{"compound": "Bi4Se3Te3", "space_group": "P2/m", "method": "PBE+D3(BJ)", "mean distance d_avg of the 6 nearest atoms from the Bi site [Å]": 3.062}
{"compound": "monoclinic BiCa4NbS8", "space_group": "No. 12", "method": "DFT-PBE", "mean distance d_avg of the 6 nearest atoms from the Bi site [Å]": 2.722}